monoclinic Hf2V intermetallic (C2/m) by r2SCAN => density of states within about 0.2 eV of the Fermi level 1.070 states/eV per atom